{"compound": "gaseous HfF", "system": "name: hafnium monofluoride", "method": "ωB97M-V//ωB97X-D3(BJ)", "remark": "not checked against measurements; includes a large, rough spin-orbit shift; more diffuse functions might bind the anion more; the ion is at best metastable", "anion VDE [eV]": 0.04}
{"compound": "gaseous ZrCl(OH)", "system": "name: chloro(hydroxo)zirconium", "method": "PBE0-D3(BJ)//ωB97X-D3(BJ)", "remark": "not checked against measurements", "anion VDE [eV]": 0.91}
{"compound": "gaseous ZrCl(NMe2)", "system": "name: chloro(dimethylamido)zirconium", "method": "CCSD(T)//ωB97X-D3(BJ)", "remark": "not checked against measurements", "anion VDE [eV]": 1.03}
{"compound": "gaseous Ru(CO)(CNMe)", "system": "name: carbonyl(methyl isocyanide)ruthenium", "method": "PBE0-D3(BJ)//ωB97X-D3(BJ)", "remark": "not checked against measurements; lacks the spin-orbit correction", "anion VDE [eV]": 1.55}
{"compound": "gaseous ZrCl(NH2)", "system": "name: amidochlorozirconium", "method": "PBE0-D3(BJ)//ωB97X-D3(BJ)", "remark": "not checked against measurements", "anion VDE [eV]": 0.88}
{"compound": "gaseous CHI", "system": "name: iodomethylene", "method": "ωB97M-V//ωB97X-D3(BJ)", "remark": "not checked against measurements", "anion VDE [eV]": 1.87}
{"compound": "gaseous Fe(CO)3(CNMe)", "system": "name: tricarbonyl(methyl isocyanide)iron", "method": "PBE0-D3(BJ)//ωB97X-D3(BJ)", "remark": "not checked against measurements", "anion VDE [eV]": 2.55}
{"compound": "gaseous WH2Cl3", "system": "name: trichlorodihydridotungsten", "method": "B2GP-PLYP-D3(BJ)//ωB97X-D3(BJ)", "remark": "not checked against measurements", "anion VDE [eV]": 3.07}